* rutile SnO2 in P42/mnm, (001) surface, 8.0 Å film: DFT (PBEsol) CBM depth below vacuum 5.90 eV [lab value: SnO2 (P42/mnm): electron affinity = 4.8 eV]
* silver chloride, (001) thin film, about 11 Å thick: PBE+D3 CBM depth below vacuum 4.48 eV